{"formula": "cubic Ca1 Cl2", "sg": "#225", "experimental value": "Ca1 Cl2 (Pnnm): band gap = 10.5 eV (single crystal, XPS and quantum yield)", "xc": "r2SCAN meta-GGA", "computed band gap E_g [eV]": 5.4}
{"formula": "LiV3Se4", "sg": "P-43m", "xc": "r2SCAN meta-GGA", "computed band gap E_g [eV]": 0.0}
{"formula": "Ru2OBr2Cl4", "sg": "Cm", "xc": "HSE06 hybrid DFT", "computed band gap E_g [eV]": 1.1}
{"formula": "thortveitite-type In2Si2O7", "xc": "HSE06 hybrid DFT", "computed band gap E_g [eV]": 4.7}
{"formula": "cubic Ge2 Rb1 Te3 Tl1", "sg": "#198", "xc": "r2SCANh", "computed band gap E_g [eV]": 2.0}
{"formula": "trigonal Fe5 O11 Os1 Sr1", "sg": "#164", "xc": "r2SCAN+U", "computed band gap E_g [eV]": 1.1}
{"formula": "FeF3", "sg": "Pmma", "xc": "HSE06 hybrid DFT", "computed band gap E_g [eV]": 5.0}
{"formula": "trigonal Fe2 O6 U1", "sg": "#162", "xc": "r2SCAN meta-GGA", "computed band gap E_g [eV]": 1.3}
{"formula": "triclinic Cu1 N1 O6 W1", "sg": "#2", "xc": "r2SCAN+rVV10", "computed band gap E_g [eV]": 0.9}
{"formula": "Ca3TbAlTi3O12", "sg": "Ia-3", "xc": "B3LYP", "remark": "4f levels left out", "computed band gap E_g [eV]": 6.0}
{"formula": "monoclinic Cr4 O12 W1", "sg": "#15", "xc": "r2SCAN+U", "computed band gap E_g [eV]": 2.0}
{"formula": "alpha-N2O4", "case": "spin polarization neglected", "xc": "r2SCAN+rVV10", "computed band gap E_g [eV]": 3.1}
{"formula": "VSbO4", "sg": "I41md", "xc": "r2SCAN+U", "computed band gap E_g [eV]": 0.7}
{"formula": "Ir4Si3", "sg": "I-43d", "xc": "r2SCAN meta-GGA", "computed band gap E_g [eV]": 0.0}
{"formula": "rhombohedral Hf1 O7 Pa2", "sg": "#166", "xc": "HSE06 hybrid DFT", "computed band gap E_g [eV]": 4.6}
{"formula": "Ge2Sb2S5", "sg": "P-3m1", "xc": "HSE06 hybrid DFT", "computed band gap E_g [eV]": 0.0}
{"formula": "RbPt2S3", "sg": "R-3m", "xc": "HSEsol", "computed band gap E_g [eV]": 2.2}
{"formula": "monoclinic Ba2 Ni1 O4 Pd1", "sg": "#11", "xc": "HSE06 hybrid DFT", "computed band gap E_g [eV]": 3.3}
{"formula": "monoclinic Hf3 Te5", "sg": "#12", "xc": "r2SCAN+rVV10", "computed band gap E_g [eV]": 0.0}
{"formula": "Cr2Si", "sg": "I4/mmm", "xc": "r2SCAN meta-GGA", "computed band gap E_g [eV]": 0.0}
{"formula": "tetragonal Ir2 Mn1 Sn1", "sg": "#119", "xc": "r2SCAN meta-GGA", "computed band gap E_g [eV]": 0.0}
{"formula": "orthorhombic Al2 O4 V1", "sg": "#74", "xc": "HSE06 hybrid DFT", "computed band gap E_g [eV]": 2.3}
{"formula": "tetragonal La1 O3 Sr2", "sg": "#129", "xc": "r2SCAN meta-GGA", "computed band gap E_g [eV]": 0.0}
{"formula": "hexagonal Br1 Cl1 Gd1", "sg": "#186", "xc": "HSE06 hybrid DFT", "computed band gap E_g [eV]": 1.4}